intermediate along the aqueous H₂SO₅ oxidation pathway of the Si–Si bond in the silicon model cluster SiHF₂-SiH₃, 3 further explicit waters, etchant at 1 mol/L, its parts already together, multistep oxidation; at this point: adduct
functional: B3LYP-D4/C-PCM
Si-Si distance (bond to the leaving group): 2.365 Å
Si-O distance (new bond): 1.934 Å
angle between the new bond and the bond to the leaving group: 82 degrees